When PtIn (C2/m, No. 12) (absolute temperature 300 K) is calculated with r²SCAN, the median mean free path of heat-carrying phonons is 24 nm, the median heat-carrier speed is 1.8 km/s and the median heat-carrier lifetime is 12 ps. When Bi6MnTe10 (R-3m) (at 300 K) is calculated with r²SCAN+rVV10, the median mean free path of heat-carrying phonons is 19 nm, the median heat-carrier speed is 1.2 km/s and the median heat-carrier lifetime is 15 ps. We ran r²SCAN on ScSeS (C2/m, No. 12) (absolute temperature 600 K) and found that its median mean free path of heat-carrying phonons is 11 nm, its median heat-carrier speed is 2.4 km/s and its median heat-carrier lifetime is 5.1 ps. When CdS (R3m) (at 300 K) is calculated with r²SCAN+rVV10, the median mean free path of heat-carrying phonons is 110 nm, the median heat-carrier speed is 1.8 km/s and the median heat-carrier lifetime is 61 ps. We ran r²SCAN on CaSc2S4 (Pnma, No. 62) (absolute temperature 300 K) and found that its median mean free path of heat-carrying phonons is 15 nm, its median heat-carrier speed is 3.2 km/s and its median heat-carrier lifetime is 4.4 ps. When Y3ScO6 (Cmc21) (at 600 K) is calculated with r²SCAN, the median mean free path of heat-carrying phonons is 17 nm, the median heat-carrier speed is 3.4 km/s and the median heat-carrier lifetime is 3.4 ps. We ran r²SCAN on Sr3MgPdO6 (R-3c, No. 167) (absolute temperature 300 K) and found that its median mean free path of heat-carrying phonons is 28 nm, its median heat-carrier speed is 3.3 km/s and its median heat-carrier lifetime is 7.2 ps. We ran r²SCAN on SrRuOsO6 (P312, No. 149) (absolute temperature 300 K) and found that its median mean free path of heat-carrying phonons is 23 nm, its median heat-carrier speed is 2.2 km/s and its median heat-carrier lifetime is 10 ps.